Calculated properties

formula & symmetry & system & theory & remark & result \\
\hline
AgGa3P2Se2 & P-4m2 & - & GGA-PBEsol & - & volume 22.1 Å³ per atom \\
strontium zinc oxide & Pnma & under 8 GPa & PET-MAD-S 1.6+D3(BJ) (machine-learned potential) & - & lowest q = 0 optical phonon frequency ν$_{opt}$ (minus sign if imaginary) 47.87 cm-1 \\
GaSeCl & P21/m & on the lattice of GaSCl & rVV10 & - & lowest q = 0 optical phonon frequency ν$_{opt}$ (minus sign if imaginary) 62.00 cm-1 \\
ZrAuCuZn & F-43m & - & r²SCAN & - & volume 16.3 Å³ per atom \\
MgLa$_2$TiO$_6$ & C2/m & -1.2% uniaxial strain parallel to [001] & r²SCAN & - & elastic strain energy 1.507 meV/atom; σ$_{uniaxial}$ (tensile > 0) -3.295 GPa \\
ordered GaSb$_{0.25}$P$_{0.75}$ & P$\bar{4}$3m & - & GGA-PBEsol & - & E$_f$ -0.27 eV atom⁻¹ \\
antifluorite dimagnesium carbide & - & under biaxial strain of -1.5% in the (001) plane & r2SCAN+D4 & - & elastic strain energy 5.765 meV/atom; ⟨σ$_∥$⟩ (tension positive) -4.818 GPa \\
LaHgO$_6$I & P312 & - & B1WC & - & calculated E$_{gap}$ 3.10 eV \\
HSbS$_2$ & C2/m & - & BEEF-vdW & - & lowest q = 0 optical phonon frequency ν$_{opt}$ (minus sign if imaginary) -47.69 cm-1 \\
MoSi2-type Ti$_2$Zn & I4/mmm & - & GGA-PBEsol & - & E$_f$ -0.17 eV atom⁻¹ \\
triiron aluminide & Fm$\bar{3}$m & under biaxial strain of +2% in the (001) plane & GGA-PBEsol & - & volume 11.5 Å³ per atom \\
RaIn$_2$Br$_6$ & R3 & - & MS1 & - & m$_e$* 1.18 m_0 \\
ordered BaCaSi$_{0.5}$Ge$_{0.5}$Se$_4$ & Pm & same cell size and shape as Ba$_2$Ca$_2$SiGeS$_8$ & HSE06 & - & calculated minimum direct energy gap 2.683 eV \\
TaAgGa2 & P4/mmm & - & OFR2 & - & E$_f$ -0.04 eV atom⁻¹ \\
YInH$_6$ & R$\bar{3}$m & - & r²SCAN & - & mass per unit volume 4.466 g/cc; mean NN distance 1.973 Å; lattice parameter a 4.367 Å; lattice constant c 14.17 Å; average of the 6 shortest interatomic distances from the In site 1.908 Å \\
ScAgCd2 & Fm-3m & +1.6% biaxial strain in the (111) plane & r²SCAN & - & density of states N(E) averaged over approximately E$_F$ ± 0.2 eV 0.440 states/eV per atom; mean Fermi speed 5.816 10⁵ m/s; elastic strain energy 5.196 meV/atom; ⟨σ$_∥$⟩ (tension positive) 2.611 GPa \\
CaAgCu & P4/nmm & - & r²SCAN & - & volume 21.3 Å³ per atom \\
Hf$_4$AlAsN$_2$ & P$\bar{6}$m2 & - & SCAN & - & density of states N(E) averaged over approximately E$_F$ ± 0.2 eV 0.306 states/eV per atom \\
MgCdZnSe$_2$S & C2 & - & GGA-PBEsol & - & E$_f$ -0.85 eV atom⁻¹ \\
TiZr$_2$ & I4/mmm & - & HSE06 & - & density of states N(E) averaged over approximately E$_F$ ± 0.2 eV 0.964 states/eV per atom; mean Fermi speed 3.301 10⁵ m/s \\
NaAgAlF6 & C2 & - & SevenNet-l3i5 (machine-learned potential) & doubtful & lowest q = 0 optical phonon frequency ν$_{opt}$ (minus sign if imaginary) 72.60 cm-1 \\
ZnGa2SnN4 & Pmm2 & - & r²SCAN & doubtful: the gap is so narrow that the bands may be inverted & m$_e$* 0.08 m_0 \\
MnPtCoNi$_5$ & P4/mmm & - & r2SCAN+rVV10 & - & calculated E$_{gap}$ 0.00 eV \\
Cs$_2$ThCl$_4$IBr & Cm & - & DD-r2SCANH & - & calculated E$_{gap}$ 6.84 eV \\
MoFe$_3$Si$_2$ & P4/mmm & +1.6% uniaxial strain parallel to [001] & r²SCAN & - & volume 11.1 Å³ per atom \\
Ti$_2$Pt & I4/mmm & - & HSE06 & - & volume 15.7 Å³ per atom \\
VGe & Cm & under 3 GPa & r²SCAN & - & mass per unit volume 6.831 g/cc; mean NN distance 2.520 Å; average of the 4 shortest interatomic distances from the V site 2.542 Å \\
HfSi$_2$GeS$_8$ & Cmm2 & - & r²SCAN & doubtful: the result may have an error that comes from the set-up or the analysis & average distance from the S site to its first coordination shell 2.443 Å \\
TaVN$_2$ & P31m & same cell size and shape as TaNbN$_2$ & HSE06 & doubtful & calculated minimum direct energy gap 0.654 eV \\
In2BC2 & I4/mmm & - & HSE06 & without LO-TO splitting & highest Γ-point phonon frequency 1504 cm-1 \\
Hf$_2$GeSb$_3$ & P$\bar{4}$m2 & - & HSE06 & - & E$_f$ -0.54 eV atom⁻¹ \\
In2Sb2S3Te3 & R-3m & on the lattice of Bi2Sb2S3Te3 & optB88-vdW & - & calculated E$_{gap}$ 0.00 eV \\